{"formula": "O interstitial in amorphous In-Ga-O (In:Ga = 2:1)", "case": "site of a peroxide dumbbell at defect charge 0, one O lying 1.98 Å from Ga and 2.26 Å from In, its partner 2.22 and 2.24 Å from two In atoms, Fermi level at E_C, half of one O2 molecule as reference", "xc": "HISS", "remark": "a learned potential made the glass; not checked against measurements, and a related check on crystals missed; one site in one model", "defect formation energy E^f[X^q] for q = 0 [eV]": 0.96, "defect formation energy E^f[X^q] for q = -2 [eV]": -1.50}
{"formula": "H interstitial in amorphous In-Ga-Zn-O (In:Ga:Zn = 4:1:1)", "case": "average over sites, Fermi energy at the conduction band bottom, with respect to ½H2", "xc": "DFT (r2SCAN)", "remark": "a learned potential made the glass; not checked against measurements", "defect formation energy E^f[X^q] for q = +1 [eV]": -1.11, "formation energy of the defect with charge -1 (non-hydride configurations excluded at charge -1) [eV]": 1.44}